We ran rev-vdW-DF2 on the band of the symmetric N-C stretch of CH3 bonded to N (mixed with the rock of CH3 bonded to N; one mode per cell) at the reacting site before the step O-H* + O-SiMe2(NMe2)* → (O)2SiMe2* + HNMe2 (earlier: SiMe2(NMe2)2 binds at O-H and loses NMe2 as HNMe2) on amorphous SiO2 with 4.1 OH per nm² (1.5 nm² cell) (remark: not checked against measurements; one small patch, and a learned potential made the glass) and found that its integrated IR absorption intensity per cell, polarised along the surface normal is 0.0 km/mol.
We ran r2SCAN+rVV10 on the band of the bend of SiH bonded to three Si (2 modes per cell) at the reacting site after the step Si2H6(g) → Si2H5* + H* (at the two atoms of one dimer (bare Si and bare Si)) on clean, 2×1-reconstructed (001) face of silicon (2.4 nm² cell) (remark: not checked against measurements; this method's intensities are noisy on Si and Ge, and weak ones by twofold or more; the product may have lower forms) and found that its integrated IR absorption intensity per cell, polarised along the surface normal is 1.0 km/mol.